DFT results

Compound & System & Functional & Remark & Result \\
\hline
Si-O bond cleavage in Si(OH)$_3$-OH by HF in aqueous solution & no further explicit waters, etchant at 1 mol/L, associative path & ωB97M-V/C-PCM//B3LYP-D4 & this method missed its lab check; in ωB97M-V/SMD it lies below a neighboring minimum, so is no barrier from that side & free energy of the second transition state (Si–O bond breaking) relative to the isolated reactants at 25 °C 7.1 kJ/mol \\
H$_3$O⁺-assisted cleavage of the Si-O bond in the HSQ model cluster SiH$_2$(OH)-OSiH$_3$ by aqueous HF & 3 further explicit waters, etchant at 1 mol/L, its parts already together, associative path & r²SCAN-D4/SMD//B3LYP-D4 & this method missed its lab check; in ωB97M-V/SMD it lies below a neighboring minimum, so is no barrier from that side & G$_{rel}$ of the 2nd TS (H transfer, 25 °C, reference: reactants at infinite separation) 37.4 kJ/mol; free energy of the H-transfer transition state TS3 relative to the isolated reactants at 25 °C 40.7 kJ/mol; G(TS4) − G(separated reactants) for Si-O cleavage at 25 °C 32.0 kJ/mol \\
the aqueous cleavage of the Si-O bond of SiH3-OH by H3PO4 & 3 further explicit waters, etchant at 1 mol/L, associative path & DLPNO-CCSD(T)/CBS//B3LYP-D4 plus ωB97M-V/SMD solvation & this method missed its lab check; no saddle was found, so a constrained structure stands in for it & free energy of the second transition state (Si–O bond breaking) relative to the isolated reactants at 25 °C 34.0 kJ/mol \\
oxidation of the silicon model compound Si(SiH$_3$)$_2$F–H at the Si–H bond with HO$_2$⁻ in water & 3 further explicit waters, etchant at 1 mol/L, multistep oxidation & ωB97M-V/C-PCM//B3LYP-D4 & this method missed its lab check; probably too high, as this functional overestimates saddles with a long O-O bond & G$_{rel}$ of TS2 (H–O formation + Si–H scission + O–O scission + H transfer, 25 °C, zero at isolated reactants) 35.7 kJ/mol \\